crystal & case & theory & remark & ¹¹⁵In Fermi contact hyperfine coupling [MHz] & principal value of A(¹¹⁵In) with the smallest magnitude [MHz] & A$_{mid}$(¹¹⁵In) (hyperfine principal value of intermediate magnitude) [MHz] & largest-magnitude principal value of the ¹¹⁵In hyperfine tensor [MHz] \\
\hline
a-InGaZnO$_4$ (cooling rate 270 K/ps) & In atom (neighbours O at 2.07, 2.09, 2.09 and 2.10 Å; nearest metal Ga at 3.17 Å; 2.27 Å from the defect) at an O vacancy (charge +1; the missing O was bonded to 2 In and 1 Ga; nearest metals Ga at 2.0 Å, In at 2.3 Å, In at 2.6 Å, Zn at 2.8 Å and In at 3.1 Å) & DFT-r2SCAN & not checked against measurements; a learned potential made the glass; this method's Ga and In couplings were 30 to 70% too small in two measured radicals; the isotropic part lacks core polarization; this form is never the stable one in HSE06 & 971 & 931 & 934 & 1048 \\